Task: estimate the HSE06 hybrid DFT result for a (100) slab of Ni4Co4Mn (thickness ≈ 11 Å, indices referred to the ordered cell, Pt substituted for the outermost Ni).
Answer: work function 4.52 eV

Task: estimate the HSE06 hybrid DFT result for a zirconium substitutional on titanium in triclinic VTiMnSe4 (P1, No. 1) (1/4 substitution).
Answer: lattice constant a 7.171 Å, lattice constant b 7.354 Å, lattice constant c 7.360 Å, mean distance from the doped site to its 6 nearest neighbours 2.682 Å and change in volume per atom 1.808 %

Task: estimate the DFT (PBEsol) result for the (110) surface plane of tetragonal PdCoFeMn (P4mm, No. 99) (film thickness 3.8 Å).
Answer: work function 4.77 eV

Q: What does HSE06 hybrid DFT give for a chlorine substitutional on oxygen (next to 2 Ti) in trigonal Ti2NbSr3O9 (P-3m1, No. 164) (1/27 substitution)?
A: The density of states within about 0.4 eV of the Fermi level is 0.188 states/eV per atom.

Q: What does r2SCAN meta-GGA give for a palladium substitutional on nickel (3-fold site) in monoclinic Ni3NbTi4Ge4 (Pm, No. 6) (1/6 substitution)?
A: The lattice constant a is 6.420 Å, the lattice constant b is 3.694 Å, the lattice constant c is 7.499 Å, the mean distance from the doped site to its 3 nearest neighbours is 2.516 Å and the change in volume per atom is 1.409 %.

Q: What does r2SCAN meta-GGA give for a neutral F vacancy (4-fold site) in CaF2 (Pnma) (24-atom cell, Ca-rich)?
A: The defect formation energy is 0.77 eV.

Q: What does BLYP give for a gallium substitutional on germanium in trigonal TaGe2 (P3_212, No. 153) (1/18 substitution) (remark: doubtful: it includes the strain energy of another functional's geometry)?
A: The substitution energy is -0.33 eV.

Q: What does DFT (PBEsol) give for the (11-20) surface plane of rhombohedral Ni2Pt2Co (R3m, No. 160) (film thickness 6.6 Å)?
A: The net moment is 0.82 μB/atom.

Q: What does r2SCAN meta-GGA give for the (100) surface plane of monoclinic IrAsTe (P2_1/c, No. 14) (film thickness 12.4 Å)?
A: The electron affinity is 4.32 eV.

Q: What does DFT (PBEsol) give for tetragonal Al2AgLiSe4 (I-4, No. 82)?
A: The static permittivity is 8.3.

Task: estimate the LDA (VWN) result for rock-salt ZrN (Fm-3m, No. 225).
Answer: density of states within about 0.4 eV of the Fermi level 0.323 states/eV per atom

Q: What does HSE12s give for a neutral germanium-on-tungsten antisite defect in cubic W3Ge (Pm-3n, No. 223) (32 atoms per supercell)?
A: The density of states within about 0.4 eV of the Fermi level is 0.401 states/eV per atom.

Q: What does WC give for ScTiMn4 (F-43m)?
A: The density of states within about 0.4 eV of the Fermi level is 1.190 states/eV per atom, the spin polarisation near the Fermi level is 29.65 % and the largest spin moment on one atom is 0.600 μB.

Q: What does DFT-LDA give for a cadmium substitutional on indium (site 2 of 4) in orthorhombic ordered In0.75Ga0.25As (Amm2, No. 38) (1/12 substitution) (remark: doubtful: it includes the strain energy of another functional's geometry)?
A: The substitution energy is 0.75 eV.

Task: estimate the r2SCAN meta-GGA result for a gold substitutional on germanium in trigonal NbGe2 (P3_212, No. 153) (1/18 substitution).
Answer: substitution energy 0.76 eV

Task: estimate the HSE06 hybrid DFT result for rhombohedral AlV2N (R-3m, No. 166).
Answer: calculated band gap 0.00 eV

Task: estimate the HSEsol result for rhombohedral InRh8Ca3 (R3m, No. 160).
Answer: density of states within about 0.4 eV of the Fermi level 0.583 states/eV per atom

Task: estimate the SG4 result for the (10-10) surface plane of hexagonal Al3PtHf3Ge2 (P-62m, No. 189) (film thickness 17.6 Å) (remark: doubtful: it includes the strain energy of another functional's geometry).
Answer: surface energy 1.57 J/m2

Task: estimate the PBEsol+SOC result for a neutral Rh-on-Na antisite in NaRhSe2 (R-3m) (28-atom cell).
Answer: net spin moment of the cell 1.98 μB, largest spin moment on one atom 1.076 μB and largest orbital moment on one atom, in size 0.258 μB

Q: What does HSE12 give for F substituting for O in Sc3ZnO (Pm-3m) (1 in 7)?
A: The density of states within about 0.4 eV of the Fermi level is 0.349 states/eV per atom.

Q: What does HSE06 hybrid DFT give for a boron substitutional on phosphorus in cubic PdBaP (P2_13, No. 198) (1/16 substitution)?
A: The substitution energy is 2.50 eV.

Task: estimate the DFT (PBEsol) result for the (11-20) surface plane of trigonal CuBaTeO6 (P312, No. 149) (film thickness 10.3 Å).
Answer: surface energy 0.95 J/m2

Task: estimate the DFT (PBEsol) result for orthorhombic ordered Hf0.25Zr0.5Ti0.25O2 (Imm2, No. 44).
Answer: density 6.175 g/cm³, mean distance to the nearest neighbour 2.012 Å, lattice constant a 6.756 Å, lattice constant b 6.758 Å, lattice constant c 6.323 Å and mean distance from Hf to its 6 nearest neighbours 2.071 Å

Task: estimate the r2SCAN+SOC result for the (100) surface of Ta5Pt (C2/m) (4.8 Å film) (remark: doubtful: it includes the strain energy of another functional's geometry).
Answer: surface energy 3.48 J/m2